First-principles data

HSE06 predicts that N on O's site near the interface of amorphous HfO2 on amorphous InGa3Zn2O8 (5.5 Å into the amorphous HfO2 from interface 1, at a site bonded to 4 Hf) (remark: one site in one model; includes a wider rearrangement of the stack; this method missed its lab check) has a transition level above valence band of amorphous InGa3Zn2O8 (+2/-1) of 2.66 eV, a transition level below conduction band of amorphous InGa3Zn2O8 (+2/-1) of 0.20 eV, a transition level above valence band of amorphous HfO2 (+2/-1) of 2.14 eV and a transition level below conduction band of amorphous HfO2 (+2/-1) of 3.42 eV.